Computed values

formula	symmetry	system	theory	formation energy E_f [eV]
TaCuAl	#38	neutral Cu(Al) defect (next to 4 Al, 2 Cu and 6 Ta), 36-atom cell, from the pure elements	DFT-r2SCAN	0.7
SnGe3	#160	neutral H(i) defect, 28-atom cell, Sn-rich	PET-MAD-S 1.6 (machine-learned potential)	0.9